DFT results

Formula	Space group	Method	Electron effective mass [m_e]
C2LaLiO6	C2/c	DFT-r2SCAN	18.00
K2Cu2PuSe4	C2/m	r2SCAN+rVV10	5.60
CsNp3O12Rb2	R-3m	DFT-r2SCAN	47.00
Pt2Se6Sn	C2/m	r2SCAN+rVV10	0.48
Ag3CsGd2Se5	Cmcm	r2SCAN+rVV10	0.30
K2Li2NpSe4	C2/m	r2SCAN+rVV10	6.10
BiCuS3Sr	Pnma	DFT-r2SCAN	0.88
Ba3Ga3N5	P-1	DFT-r2SCAN	0.26
GaLu5S9	P-1	DFT-r2SCAN	0.59
Na3FeO4	P2/c	r2SCAN+U	7.40
C11H16O5	P-1	r2SCAN+rVV10	5.40
IrPSe	Pmn21	DFT-r2SCAN	0.60
F6PbRbSc	Imma	DFT-r2SCAN	0.92
Rb3TlO2	Pmmn	r2SCAN+rVV10	0.88
C4H2N3O4Rb	P21/c	r2SCAN+rVV10	4.00
BClHo4O7	P21/c	DFT-r2SCAN	4.90
BiCaCl6Tl	P-31c	r2SCAN+rVV10	1.60
FrHO7S2	P-1	DFT-r2SCAN	0.54
As3RbZn4	R-3m	DFT-r2SCAN	0.11
F5KNbORb2	I4mm	DFT-r2SCAN	8.70
cubic BiRb3	Fm-3m	r2SCAN+rVV10	0.12
NaO9P3Pb	P-1	DFT-r2SCAN	1.90
Pt(SO4)2	C2/m	r2SCAN+rVV10	2.80
Pd2Se3Tl	P-3m1	DFT-r2SCAN	0.32
BaZnOS	P3m1	DFT-r2SCAN	0.28
C16H12N2O	P-1	r2SCAN+rVV10	2.80
Cd2H6Ru	Fm-3m	DFT-r2SCAN	1.00
Br8InPuTl2	P2/m	r2SCAN+rVV10	22.00
CuPdSbSe3	P212121	DFT-r2SCAN	0.48
Cl10Cu4K4O	C2/c	DFT-r2SCAN	29.00
HgNpO6Zn2	P-1	DFT-r2SCAN	4.10
AsPtSb	P213	DFT-r2SCAN	0.14